Relaxed structures from a DFT study of Ca on Al's site next to S on N's site in AlN (P63mc)

They can include metastable forms and reference structures, such as a clean host or a free molecule. Learned potentials proposed many of the starting structures, and made any amorphous part.

A periodic cell (Al149CaN149S, charge +2, net moment 2 μB), relaxed in r2SCAN:
300
Lattice="15.5355 0 0 -7.7677 13.4541 0 0 0 14.9367" pbc="T T T"
Al 0.012 1.802 0.002
Al 3.106 1.802 0.001
Al 6.2 1.802 0.003
Al 9.263 1.879 0.018
Al 12.484 1.879 0.018
Al -1.531 4.507 0.003
Al 1.559 4.481 0.001
Al 4.653 4.481 0.001
Al 7.743 4.507 0.004
Al -0.008 7.144 0.003
Al 6.221 7.144 0.004
Al -3.11 7.177 -0.001
Al 3.106 7.16 0.002
Al 9.323 7.177 -0.001
Al 1.508 9.775 0.018
Al 4.705 9.775 0.017
Al -4.662 9.864 -0.001
Al -6.184 12.567 0.004
Al -3.139 12.567 0.004
Al -0.103 12.565 0.018
Al 6.315 12.564 0.017
N 0 1.795 1.902
N 3.106 1.799 1.899
N 6.212 1.795 1.902
N 9.289 1.852 1.912
N 12.458 1.852 1.912
N -1.538 4.5 1.9
N 1.556 4.483 1.899
N 4.656 4.483 1.899
N 7.75 4.5 1.9
N 10.874 4.491 1.904
N -3.107 7.175 1.9
N -0.006 7.154 1.9
N 3.106 7.175 1.902
N 6.218 7.154 1.9
N 9.319 7.175 1.9
N 1.518 9.811 1.912
N 4.694 9.811 1.912
N -4.662 9.868 1.9
N -1.56 9.864 1.904
N 7.772 9.864 1.904
N -6.194 12.565 1.9
N -3.13 12.565 1.9
N -0.067 12.555 1.912
S 3.106 12.558 1.928
N 6.278 12.555 1.912
Al 1.56 0.903 2.495
Al 4.652 0.903 2.495
Al 7.752 0.905 2.517
Al 13.995 0.905 2.516
Al 0.007 3.592 2.495
Al 3.106 3.588 2.494
Al 6.204 3.592 2.495
Al 9.294 3.647 2.507
Al 12.453 3.647 2.507
Al -1.558 6.281 2.499
Al 1.554 6.27 2.495
Al 4.658 6.27 2.495
Al 7.77 6.281 2.499
Al 10.874 6.29 2.494
Al -0.039 8.918 2.507
Al 6.251 8.918 2.507
Al -3.118 8.964 2.494
Al 3.106 8.954 2.516
Al 9.33 8.964 2.494
Al -4.662 11.657 2.499
Al -1.618 11.654 2.507
Al 7.83 11.654 2.507
Al 10.874 1.194 2.61
Al 1.295 11.512 2.61
Al 4.916 11.512 2.61
N 1.554 0.897 4.391
N 4.658 0.897 4.391
N 7.769 0.896 4.411
N 13.978 0.896 4.41
N -0.001 3.589 4.391
N 3.106 3.588 4.391
N 6.213 3.589 4.391
N 9.317 3.596 4.401
N 12.43 3.596 4.401
N -1.556 6.28 4.394
N 1.552 6.278 4.391
N 4.66 6.278 4.391
N 7.768 6.28 4.394
N 10.874 6.282 4.39
N -3.11 8.968 4.39
N -0.006 8.963 4.401
N 3.106 8.972 4.41
N 6.218 8.963 4.401
N 9.322 8.968 4.39
N -4.662 11.658 4.394
N -1.563 11.659 4.401
N 7.775 11.659 4.401
N 10.874 0.94 4.451
N 1.516 11.639 4.451
N 4.696 11.64 4.451
Al 0.009 1.8 4.986
Al 3.106 1.797 4.984
Al 6.203 1.8 4.986
Al 9.3 1.815 5.028
Al 12.447 1.815 5.028
Al -1.546 4.491 4.99
Al 1.555 4.484 4.984
Al 4.657 4.484 4.984
Al 7.758 4.491 4.99
Al 10.874 4.496 4.99
Al -3.11 7.177 4.985
Al -0.003 7.166 4.99
Al 3.106 7.164 4.986
Al 6.215 7.166 4.99
Al 9.322 7.177 4.985
Al 1.544 9.839 5.028
Al 4.667 9.839 5.028
Al -4.662 9.865 4.985
Al -1.564 9.861 4.99
Al 7.776 9.861 4.99
Al -6.206 12.561 4.99
Al -3.118 12.561 4.99
Al -0.029 12.564 5.028
Al 3.106 12.558 4.979
Al 6.241 12.564 5.028
N 0.005 1.798 6.88
N 3.106 1.796 6.88
N 6.207 1.798 6.88
N 9.316 1.799 6.913
N 12.431 1.799 6.913
N -1.551 4.486 6.883
N 1.554 4.484 6.88
N 4.658 4.484 6.88
N 7.763 4.486 6.883
N 10.874 4.489 6.883
N -3.108 7.176 6.881
N 0 7.172 6.883
N 3.106 7.169 6.88
N 6.212 7.172 6.883
N 9.32 7.176 6.881
N -4.662 9.866 6.881
N -1.558 9.865 6.883
N 1.55 9.861 6.913
N 4.662 9.861 6.913
N 7.77 9.865 6.883
N -6.212 12.56 6.883
N -3.111 12.56 6.883
N -0.007 12.559 6.913
N 3.106 12.557 6.887
N 6.219 12.559 6.913
Al 1.557 0.9 7.472
Al 4.655 0.9 7.472
Al 7.751 0.906 7.476
Al 10.874 0.898 7.484
Al 13.996 0.906 7.476
Al 0.003 3.591 7.472
Al 3.106 3.588 7.471
Al 6.209 3.591 7.472
Al 9.318 3.604 7.475
Al 12.429 3.604 7.475
Al -1.556 6.28 7.472
Al 1.552 6.274 7.472
Al 4.66 6.274 7.472
Al 7.768 6.28 7.472
Al 10.874 6.284 7.473
Al -3.112 8.967 7.473
Al -0.014 8.96 7.475
Al 3.106 8.952 7.476
Al 6.226 8.96 7.475
Al 9.324 8.967 7.473
Al -4.662 11.659 7.472
Al -1.569 11.654 7.475
Al 1.552 11.66 7.484
Al 4.66 11.66 7.484
Al 7.781 11.654 7.475
N 1.555 0.898 9.37
N 4.657 0.898 9.37
N 7.752 0.905 9.363
N 10.874 0.896 9.402
N 13.995 0.905 9.363
N 0.001 3.59 9.37
N 3.106 3.588 9.37
N 6.211 3.59 9.37
N 9.319 3.603 9.366
N 12.428 3.603 9.366
N -1.557 6.28 9.368
N 1.552 6.276 9.37
N 4.66 6.276 9.37
N 7.769 6.28 9.368
N 10.874 6.282 9.37
N -3.111 8.968 9.37
N -0.013 8.962 9.366
N 3.106 8.953 9.363
N 6.225 8.962 9.366
N 9.323 8.968 9.37
N -4.662 11.658 9.368
N -1.568 11.654 9.366
N 1.554 11.661 9.402
N 4.658 11.661 9.402
N 7.78 11.654 9.366
Al 9.296 1.813 9.925
Al 12.451 1.813 9.925
Al 1.548 9.837 9.925
Al 4.664 9.837 9.925
Al -0.029 12.568 9.925
Al 6.242 12.568 9.925
Al 0.011 1.801 9.96
Al 3.106 1.797 9.958
Al 6.201 1.801 9.96
Al -1.549 4.491 9.954
Al 1.555 4.484 9.959
Al 4.657 4.484 9.958
Al 7.76 4.491 9.954
Al 10.874 4.494 9.956
Al -3.109 7.176 9.957
Al -0.003 7.167 9.954
Al 3.106 7.162 9.96
Al 6.215 7.167 9.954
Al 9.321 7.176 9.957
Al -4.662 9.866 9.957
Al -1.563 9.862 9.956
Al 7.774 9.862 9.956
Al -6.207 12.56 9.954
Al -3.117 12.56 9.954
Al 3.106 12.557 9.973
N 9.283 1.824 11.818
N 12.464 1.823 11.818
N 1.546 9.82 11.818
N 4.666 9.819 11.817
N -0.045 12.575 11.818
N 6.257 12.575 11.817
N 0.007 1.799 11.862
N 3.106 1.797 11.859
N 6.205 1.799 11.862
N -1.545 4.492 11.853
N 1.555 4.484 11.859
N 4.657 4.484 11.859
N 7.757 4.492 11.853
N 10.874 4.487 11.858
N -3.108 7.176 11.857
N -0.002 7.164 11.853
N 3.106 7.167 11.862
N 6.214 7.164 11.853
N 9.32 7.176 11.857
N -4.662 9.867 11.857
N -1.557 9.866 11.858
N 7.768 9.866 11.858
N -6.204 12.563 11.853
N -3.119 12.563 11.853
N 3.106 12.557 11.959
Al 10.874 1.018 12.31
Al 1.447 11.6 12.31
Al 4.765 11.599 12.31
Al 1.559 0.899 12.444
Al 4.653 0.9 12.444
Al 7.753 0.905 12.431
Al 13.994 0.905 12.431
Al 0.004 3.593 12.444
Al 3.106 3.588 12.445
Al 6.208 3.593 12.444
Al 9.308 3.614 12.433
Al 12.44 3.614 12.433
Al -1.557 6.28 12.44
Al 1.551 6.272 12.444
Al 4.661 6.272 12.444
Al 7.768 6.28 12.44
Al 10.874 6.285 12.444
Al -0.018 8.946 12.433
Al 6.23 8.946 12.434
Al -3.113 8.967 12.444
Al 3.106 8.954 12.431
Al 9.325 8.967 12.444
Al -4.662 11.658 12.44
Al -1.583 11.658 12.433
Al 7.796 11.658 12.434
N 10.873 1.272 14.212
N 1.228 11.473 14.212
N 4.985 11.473 14.211
N 1.555 0.899 14.348
N 4.657 0.899 14.348
N 0.002 3.589 14.348
N 3.106 3.588 14.345
N 6.21 3.589 14.348
N 9.301 3.641 14.338
N 12.447 3.641 14.338
N -1.56 6.282 14.34
N 1.553 6.276 14.348
N 4.659 6.276 14.348
N 7.772 6.282 14.34
N 10.874 6.288 14.345
N -0.037 8.926 14.338
N 6.249 8.926 14.338
N -3.116 8.965 14.345
N 9.328 8.965 14.345
N -4.662 11.655 14.34
N -1.61 11.651 14.338
N 7.823 11.651 14.338
N 7.776 0.892 14.35
N 13.972 0.892 14.35
N 3.106 8.98 14.35
Ca 3.107 12.557 14.394
Al 10.874 4.507 14.935
Al -1.574 9.856 14.935
Al 7.786 9.856 14.935

A periodic cell (Al149CaN149S, charge +1, net moment 1 μB), relaxed in r2SCAN:
300
Lattice="15.5355 0 0 -7.7677 13.4541 0 0 0 14.9367" pbc="T T T"
Al 0.002 1.805 0.001
Al 3.104 1.803 0.001
Al 6.206 1.798 0
Al -1.54 4.507 0.002
Al 1.555 4.483 0.001
Al 4.651 4.482 0.001
Al 7.747 4.502 0.002
Al 6.222 7.138 0.003
Al -0.012 7.152 0.002
Al 3.098 7.168 0.001
Al 4.709 9.749 0.02
Al -6.178 12.568 0.003
Al -3.133 12.566 0.002
Al 6.34 12.574 0.02
N -0.001 1.795 1.903
N 3.103 1.8 1.9
N 6.208 1.797 1.903
N 9.288 1.854 1.907
N 12.457 1.854 1.908
N -1.537 4.502 1.902
N 1.555 4.483 1.9
N 4.653 4.485 1.9
N 7.746 4.502 1.902
N 10.872 4.493 1.903
N -3.108 7.176 1.901
N -0.007 7.152 1.902
N 3.105 7.176 1.903
N 6.217 7.154 1.9
N 9.318 7.175 1.901
N 1.516 9.811 1.908
N 4.697 9.809 1.911
N -4.662 9.869 1.901
N -1.562 9.864 1.903
N 7.773 9.863 1.904
N -6.194 12.565 1.9
N -3.134 12.567 1.902
N -0.069 12.556 1.907
N 6.282 12.554 1.911
S 3.113 12.553 1.958
Al 1.557 0.904 2.493
Al 4.652 0.904 2.492
Al 7.756 0.904 2.5
Al 13.987 0.91 2.509
Al 0.005 3.593 2.492
Al 3.104 3.589 2.493
Al 6.204 3.591 2.492
Al 9.292 3.641 2.496
Al 12.452 3.643 2.498
Al -1.557 6.281 2.498
Al 1.551 6.272 2.492
Al 4.656 6.271 2.493
Al 7.769 6.279 2.498
Al 10.874 6.287 2.491
Al -0.037 8.921 2.498
Al 6.252 8.917 2.508
Al -3.115 8.965 2.491
Al 3.098 8.958 2.509
Al 9.331 8.963 2.493
Al -4.66 11.658 2.498
Al -1.614 11.658 2.496
Al 7.832 11.654 2.508
Al 10.872 1.195 2.596
Al 1.294 11.514 2.596
Al 4.919 11.511 2.613
N 1.553 0.897 4.391
N 4.657 0.898 4.39
N 7.767 0.897 4.402
N 10.873 0.943 4.446
N 13.979 0.895 4.407
N -0.001 3.589 4.391
N 3.105 3.589 4.391
N 6.211 3.59 4.39
N 9.316 3.598 4.396
N 12.431 3.598 4.397
N -1.557 6.28 4.395
N 1.552 6.278 4.391
N 4.66 6.278 4.391
N 7.768 6.281 4.394
N 10.873 6.282 4.389
N -3.111 8.968 4.389
N -0.008 8.962 4.397
N 3.107 8.973 4.407
N 6.22 8.962 4.402
N 9.323 8.968 4.39
N 1.513 11.638 4.446
N -4.663 11.658 4.394
N -1.565 11.659 4.396
N 7.777 11.659 4.402
N 4.703 11.635 4.456
Al 0.006 1.8 4.984
Al 3.106 1.797 4.983
Al 6.205 1.799 4.981
Al 9.3 1.814 5.018
Al 12.444 1.815 5.021
Al -1.549 4.491 4.987
Al 1.554 4.484 4.983
Al 4.657 4.484 4.983
Al 7.76 4.49 4.986
Al 10.873 4.494 4.985
Al -3.11 7.177 4.984
Al -0.004 7.168 4.987
Al 3.105 7.167 4.984
Al 6.215 7.164 4.989
Al 9.322 7.176 4.984
Al 1.543 9.842 5.021
Al 4.667 9.838 5.028
Al -4.661 9.865 4.984
Al -1.563 9.863 4.985
Al 7.776 9.861 4.99
Al -6.205 12.562 4.989
Al -3.116 12.561 4.986
Al -0.029 12.565 5.018
Al 3.105 12.558 4.966
Al 6.242 12.565 5.028
N 0.005 1.798 6.878
N 3.106 1.796 6.88
N 6.207 1.797 6.876
N 9.315 1.799 6.904
N 12.432 1.799 6.906
N -1.552 4.486 6.882
N 1.553 4.485 6.88
N 4.658 4.484 6.88
N 7.763 4.486 6.881
N 10.874 4.488 6.879
N -3.109 7.176 6.881
N -0.001 7.173 6.882
N 3.106 7.169 6.878
N 6.213 7.171 6.883
N 9.321 7.175 6.881
N -4.661 9.866 6.881
N -1.558 9.865 6.879
N 1.55 9.86 6.906
N 4.662 9.859 6.913
N 7.771 9.864 6.882
N -6.211 12.56 6.883
N -3.11 12.56 6.881
N -0.007 12.559 6.904
N 3.108 12.557 6.876
N 6.221 12.559 6.913
Al 1.556 0.9 7.472
Al 4.657 0.9 7.471
Al 7.754 0.905 7.475
Al 10.873 0.896 7.479
Al 13.993 0.908 7.476
Al 0.002 3.591 7.472
Al 3.106 3.588 7.471
Al 6.21 3.589 7.471
Al 9.319 3.6 7.474
Al 12.428 3.601 7.475
Al -1.556 6.28 7.472
Al 1.552 6.275 7.472
Al 4.659 6.274 7.472
Al 7.769 6.277 7.471
Al 10.875 6.281 7.473
Al -3.11 8.968 7.473
Al -0.012 8.963 7.475
Al 3.103 8.954 7.476
Al 6.226 8.959 7.474
Al 9.326 8.966 7.473
Al -4.659 11.659 7.471
Al -1.565 11.656 7.474
Al 1.553 11.662 7.479
Al 4.657 11.662 7.483
Al 7.782 11.655 7.474
N 1.554 0.899 9.369
N 4.657 0.899 9.368
N 7.755 0.904 9.36
N 10.874 0.893 9.389
N 13.993 0.907 9.361
N 0 3.59 9.369
N 3.105 3.588 9.369
N 6.211 3.589 9.368
N 9.32 3.599 9.364
N 12.427 3.6 9.365
N -1.556 6.28 9.367
N 1.552 6.277 9.369
N 4.659 6.276 9.369
N 7.77 6.278 9.367
N 10.875 6.28 9.37
N -3.109 8.968 9.37
N -0.011 8.964 9.365
N 3.103 8.954 9.361
N 6.228 8.959 9.364
N 9.326 8.967 9.37
N -4.659 11.658 9.367
N -1.564 11.655 9.364
N 1.556 11.663 9.389
N 4.659 11.661 9.401
N 7.783 11.653 9.364
Al 9.302 1.807 9.935
Al 12.442 1.808 9.936
Al 1.548 9.847 9.936
Al 4.664 9.835 9.92
Al -0.021 12.567 9.935
Al 6.243 12.57 9.92
Al 0.008 1.801 9.962
Al 3.107 1.796 9.959
Al 6.206 1.798 9.962
Al -1.552 4.489 9.957
Al 1.553 4.485 9.959
Al 4.658 4.483 9.959
Al 7.764 4.486 9.957
Al 10.873 4.489 9.96
Al -3.108 7.176 9.959
Al -0.004 7.171 9.957
Al 3.104 7.165 9.962
Al 6.217 7.165 9.955
Al 9.323 7.174 9.958
Al -4.659 9.866 9.958
Al -1.558 9.865 9.96
Al 7.776 9.861 9.955
Al -6.204 12.56 9.955
Al -3.111 12.559 9.957
Al 3.102 12.56 9.99
N 9.285 1.819 11.818
N 12.459 1.819 11.822
N 1.547 9.827 11.822
N 4.671 9.812 11.81
N -0.04 12.575 11.818
N 6.266 12.574 11.81
N 0.006 1.799 11.863
N 3.105 1.797 11.858
N 6.204 1.799 11.86
N -1.547 4.491 11.853
N 1.554 4.484 11.858
N 4.656 4.484 11.858
N 7.758 4.489 11.852
N 10.873 4.485 11.86
N -3.108 7.176 11.858
N -0.003 7.166 11.853
N 3.105 7.168 11.863
N 6.216 7.16 11.851
N 9.321 7.174 11.857
N -4.66 9.867 11.857
N -1.555 9.867 11.86
N 7.772 9.864 11.857
N -6.201 12.563 11.851
N -3.116 12.563 11.852
N 3.12 12.549 11.953
Al 4.766 11.599 12.28
Al 1.558 0.9 12.446
Al 4.655 0.9 12.447
Al 7.758 0.902 12.439
Al 13.987 0.905 12.432
Al 10.869 1.016 12.384
Al 0.001 3.593 12.446
Al 3.105 3.589 12.446
Al 6.209 3.591 12.447
Al 9.309 3.604 12.447
Al 12.437 3.607 12.446
Al -1.555 6.279 12.445
Al 1.549 6.275 12.446
Al 4.659 6.273 12.446
Al 7.77 6.275 12.442
Al 10.875 6.281 12.448
Al 6.231 8.943 12.431
Al -3.109 8.968 12.448
Al -0.012 8.952 12.446
Al 3.102 8.961 12.432
Al 9.329 8.965 12.446
Al 1.448 11.606 12.384
Al -4.657 11.66 12.442
Al -1.575 11.662 12.447
Al 7.799 11.658 12.431
N 10.864 1.208 14.234
N 5.058 11.43 14.191
N 1.279 11.514 14.234
N 1.55 0.901 14.35
N 4.651 0.903 14.349
N 0.001 3.591 14.349
N 3.103 3.59 14.346
N 6.204 3.592 14.349
N 9.289 3.646 14.345
N 12.454 3.645 14.345
N -1.558 6.281 14.343
N 1.551 6.276 14.349
N 4.655 6.279 14.35
N 7.77 6.283 14.342
N 10.874 6.287 14.347
N -0.037 8.918 14.345
N 6.257 8.919 14.336
N -3.115 8.965 14.347
N 9.331 8.963 14.346
N 7.833 11.648 14.336
N -4.663 11.656 14.342
N -1.62 11.658 14.345
N 7.765 0.898 14.35
N 13.967 0.891 14.35
N 3.105 8.985 14.35
Ca 3.19 12.509 14.424
Al 9.299 1.858 14.926
Al 12.431 1.866 14.93
Al 10.871 4.497 14.928
Al -3.108 7.176 14.934
Al 9.324 7.173 14.934
Al 1.492 9.828 14.93
Al -4.658 9.865 14.934
Al -1.566 9.863 14.928
Al 7.79 9.853 14.934
Al -0.067 12.544 14.926

A periodic cell (Al149CaN149S), relaxed in r2SCAN:
300
Lattice="15.5355 0 0 -7.7677 13.4541 0 0 0 14.9367" pbc="T T T"
Al -0.004 1.791 0.001
Al 3.095 1.778 0.003
Al 6.224 1.778 0.003
Al 9.322 1.791 0.001
Al 12.427 1.794 -0.001
Al -1.558 4.484 0.001
Al 10.877 4.484 0.001
Al -3.108 7.175 0
Al -0.021 7.174 0.003
Al 9.34 7.174 0.003
Al -4.66 9.868 0.003
Al -1.557 9.868 0.003
Al 1.544 9.884 0.003
Al 7.775 9.884 0.003
Al -6.216 12.558 0
Al -3.108 12.555 0.003
Al -0.001 12.558 0
Al 3.105 12.561 0.001
Al 6.214 12.561 0.001
N 4.659 4.125 1.774
N 2.794 7.356 1.774
N 6.524 7.355 1.775
N 3.07 1.724 1.899
N 6.249 1.724 1.899
N -0.009 1.793 1.903
N 9.327 1.793 1.903
N 12.427 1.794 1.899
N -1.56 4.479 1.903
N 1.558 4.488 1.903
N 7.761 4.488 1.903
N 10.878 4.479 1.903
N -3.109 7.178 1.897
N -0.08 7.179 1.899
N 9.399 7.179 1.899
N -4.653 9.872 1.901
N -1.564 9.872 1.901
N 1.51 9.933 1.899
N 4.659 9.86 1.903
N 7.809 9.933 1.899
N -3.108 12.547 1.901
N -6.213 12.556 1.897
N -0.003 12.556 1.897
N 3.108 12.564 1.903
N 6.21 12.564 1.903
Ca 4.659 6.279 2.015
Al 1.531 0.875 2.491
Al 4.659 0.886 2.478
Al 7.787 0.875 2.491
Al 10.88 0.901 2.49
Al 13.974 0.901 2.49
Al 3.095 3.512 2.472
Al 6.224 3.512 2.472
Al -0.002 3.588 2.488
Al 9.32 3.588 2.488
Al 12.427 3.581 2.49
Al -1.585 6.272 2.491
Al 1.481 6.307 2.472
Al 7.837 6.307 2.472
Al 10.903 6.272 2.491
Al -3.108 8.969 2.486
Al -0.011 8.975 2.478
Al 3.046 9.017 2.472
Al 6.273 9.017 2.472
Al 9.33 8.975 2.478
Al -4.663 11.661 2.486
Al -1.554 11.661 2.486
Al 1.543 11.689 2.491
Al 4.659 11.661 2.488
Al 7.775 11.689 2.491
N 1.531 0.88 4.393
N 4.659 0.889 4.393
N 7.788 0.879 4.393
N 10.879 0.9 4.391
N 13.975 0.9 4.391
N 3.073 3.525 4.394
N 6.246 3.525 4.394
N -0.005 3.586 4.393
N 9.324 3.586 4.393
N 12.427 3.582 4.391
N -1.581 6.269 4.393
N 1.481 6.282 4.394
N 7.838 6.282 4.394
N 10.899 6.269 4.393
N -3.108 8.968 4.391
N -0.009 8.974 4.393
N 3.067 9.03 4.394
N 6.251 9.03 4.395
N 9.327 8.974 4.393
N -4.664 11.661 4.391
N -1.553 11.661 4.391
N 1.548 11.688 4.393
N 4.659 11.665 4.393
N 7.771 11.688 4.393
S 4.659 6.279 4.483
Al 3.078 1.74 4.983
Al 6.24 1.74 4.983
Al -0.009 1.792 4.98
Al 9.328 1.792 4.98
Al 12.427 1.794 4.982
Al -1.56 4.479 4.98
Al 1.545 4.481 4.984
Al 7.774 4.481 4.984
Al 10.879 4.479 4.98
Al -3.108 7.178 4.987
Al -0.062 7.179 4.983
Al 9.38 7.179 4.983
Al -4.655 9.871 4.978
Al -1.562 9.871 4.978
Al 1.519 9.917 4.983
Al 4.659 9.875 4.984
Al 7.799 9.917 4.983
Al -3.108 12.549 4.978
Al -6.214 12.556 4.987
Al -0.003 12.556 4.987
Al 3.108 12.565 4.98
Al 6.211 12.565 4.98
Al 4.659 4.181 5.082
Al 2.843 7.327 5.082
Al 6.476 7.327 5.082
N -0.003 1.793 6.88
N 3.101 1.782 6.885
N 6.217 1.782 6.885
N 9.321 1.793 6.88
N 12.427 1.794 6.881
N 4.659 4.432 6.936
N -1.557 4.484 6.88
N 1.554 4.486 6.89
N 7.765 4.486 6.89
N 10.876 4.484 6.88
N -3.108 7.179 6.885
N -0.014 7.178 6.885
N 3.06 7.202 6.936
N 6.259 7.202 6.936
N 9.332 7.178 6.885
N -4.659 9.868 6.879
N -1.558 9.868 6.879
N 1.544 9.876 6.885
N 4.659 9.865 6.89
N 7.774 9.876 6.885
N -6.213 12.556 6.885
N -3.108 12.553 6.879
N -0.004 12.556 6.885
N 3.105 12.559 6.88
N 6.213 12.559 6.88
Al 4.659 6.279 7.44
Al 1.546 0.891 7.475
Al 4.659 0.888 7.473
Al 7.773 0.891 7.475
Al 10.875 0.898 7.471
Al 13.979 0.898 7.471
Al -0.007 3.584 7.469
Al 3.086 3.567 7.506
Al 6.232 3.567 7.506
Al 9.326 3.584 7.469
Al 12.427 3.586 7.472
Al -1.563 6.276 7.475
Al 1.525 6.272 7.506
Al 7.794 6.272 7.506
Al 10.882 6.276 7.475
Al -3.108 8.972 7.472
Al -0.009 8.974 7.473
Al 3.098 8.997 7.506
Al 6.221 8.997 7.506
Al 9.327 8.974 7.473
Al -4.66 11.659 7.472
Al -1.557 11.659 7.472
Al 1.551 11.669 7.475
Al 4.659 11.667 7.469
Al 7.768 11.669 7.475
N 1.549 0.896 9.37
N 4.659 0.893 9.367
N 7.77 0.896 9.37
N 10.875 0.898 9.369
N 13.979 0.898 9.369
N -0.007 3.585 9.365
N 3.1 3.582 9.392
N 6.219 3.582 9.392
N 9.326 3.585 9.365
N 12.427 3.587 9.369
N -1.558 6.277 9.37
N 1.545 6.277 9.392
N 4.659 6.279 9.353
N 7.774 6.277 9.392
N 10.877 6.277 9.37
N -3.108 8.97 9.37
N -0.005 8.972 9.367
N 3.104 8.977 9.392
N 6.215 8.977 9.392
N 9.324 8.972 9.367
N -4.661 11.66 9.37
N -1.555 11.66 9.37
N 1.553 11.664 9.37
N 4.659 11.667 9.365
N 7.766 11.664 9.37
Al -0.004 1.793 9.96
Al 3.105 1.783 9.963
Al 6.214 1.783 9.963
Al 9.323 1.793 9.961
Al 12.427 1.794 9.961
Al -1.557 4.483 9.96
Al 1.54 4.478 9.964
Al 4.659 4.49 9.965
Al 7.778 4.478 9.964
Al 10.876 4.483 9.961
Al -3.108 7.177 9.961
Al -0.012 7.181 9.963
Al 3.11 7.173 9.965
Al 6.209 7.173 9.965
Al 9.33 7.181 9.963
Al -4.66 9.868 9.963
Al -1.557 9.868 9.963
Al 1.543 9.873 9.963
Al 4.659 9.88 9.964
Al 7.776 9.873 9.963
Al -6.215 12.557 9.961
Al -3.108 12.555 9.963
Al -0.002 12.557 9.961
Al 3.106 12.56 9.96
Al 6.212 12.56 9.96
N 1.54 4.478 11.847
N 7.779 4.478 11.847
N 4.659 9.881 11.847
N -0.003 1.793 11.857
N 3.106 1.781 11.851
N 6.213 1.781 11.851
N 9.322 1.793 11.857
N 12.427 1.794 11.858
N -1.557 4.484 11.857
N 4.659 4.49 11.873
N 10.875 4.484 11.857
N -3.108 7.178 11.856
N -0.012 7.182 11.851
N 3.11 7.173 11.873
N 6.208 7.173 11.873
N 9.331 7.182 11.851
N -4.66 9.868 11.859
N -1.557 9.868 11.859
N 1.541 9.873 11.851
N 7.777 9.873 11.851
N -6.214 12.556 11.856
N -3.108 12.555 11.859
N -0.003 12.556 11.856
N 3.106 12.559 11.857
N 6.213 12.559 11.857
Al 1.549 0.894 12.447
Al 7.769 0.894 12.447
Al 10.874 0.897 12.45
Al 13.98 0.897 12.45
Al 3.091 3.577 12.424
Al 6.228 3.577 12.424
Al 12.427 3.587 12.45
Al -1.559 6.278 12.447
Al 1.535 6.271 12.424
Al 7.784 6.271 12.424
Al 10.878 6.278 12.447
Al -3.108 8.97 12.45
Al 3.104 8.988 12.424
Al 6.215 8.988 12.424
Al -4.662 11.66 12.45
Al -1.555 11.66 12.45
Al 1.551 11.664 12.447
Al 7.768 11.664 12.447
Al 4.659 0.894 12.451
Al -0.007 3.585 12.452
Al 9.326 3.585 12.452
Al 4.659 6.279 12.496
Al -0.004 8.971 12.451
Al 9.323 8.971 12.451
Al 4.659 11.667 12.452
N 1.543 0.89 14.341
N 4.659 0.895 14.35
N 7.776 0.89 14.341
N 10.876 0.898 14.347
N 13.978 0.898 14.347
N 3.069 3.559 14.304
N 6.249 3.559 14.304
N 12.427 3.586 14.347
N -1.566 6.274 14.341
N 1.509 6.262 14.304
N 7.81 6.262 14.304
N 10.884 6.274 14.341
N -3.108 8.969 14.347
N -0.003 8.971 14.35
N 3.098 9.016 14.304
N 6.22 9.016 14.304
N 9.322 8.971 14.35
N -4.662 11.66 14.348
N -1.555 11.66 14.347
N 1.551 11.672 14.341
N 7.768 11.672 14.341
N -0.009 3.583 14.35
N 9.328 3.583 14.35
N 4.659 6.279 14.439
N 4.659 11.67 14.35
Al 4.659 4.365 14.877
Al 1.549 4.483 14.927
Al 7.77 4.483 14.927
Al 3.002 7.235 14.877
Al 6.316 7.235 14.877
Al 4.659 9.871 14.927
